Calculated properties

Within transition-state theory on ωB97M-V//r2SCAN+rVV10, the reaction O-H* + HfCp2Me2 → O-Hf(C5H5)2Me* + CH4 (HfCp2Me2 = bis(cyclopentadienyl)dimethylhafnium) on amorphous SiO₂ with 4.1 OH/nm² (in-plane cell area 1.45 nm², pressure of the gas 10 Pa) (remark: r2SCAN+rVV10 missed its lab check on sticking probabilities; a lower path may exist; one patch of a glass that a learned potential made; the slab has a lower form) is found to have an activation energy for reaction out of the adsorbed state from the Arrhenius equation at 250 °C of 0.56 eV, a log10 of the rate constant from the adsorbed state in s⁻¹ at 250 °C of 7.1, a lg(k_rev/s⁻¹), T = 250 °C of -9.1 and a log10 of the reactive sticking coefficient at 250 °C of -0.2.